When AlGa5N2As4 (Cm) is calculated with DFT (PBEsol), the density of electronic states g(E) within roughly 0.4 eV on either side of the Fermi level is 0.043 states/eV per atom.
When Bi3La4Te (Pmmm) is calculated with hybrid DFT (HSE06), the density of electronic states g(E) within roughly 0.4 eV on either side of the Fermi level is 0.277 states/eV per atom.
When SnWSr4O8 (P4/mmm) (uniaxial strain ε = +1.5% along [100]) is calculated with DFT (PBEsol), the density of electronic states g(E) within roughly 0.4 eV on either side of the Fermi level is 0.213 states/eV per atom, the total energy per atom referenced to zero strain is 2.263 meV per atom and the uniaxial stress (+ tensile, − compressive) is 3.409 GPa.
When Ir3Rh3Pt2Al8 (C2/m) is calculated with DFT (PBEsol), the density of electronic states g(E) within roughly 0.4 eV on either side of the Fermi level is 0.269 states/eV per atom and the energy measured from that of the Fmm2 ordering with an unlike-pair fraction of 57% is -4.527 meV per atom.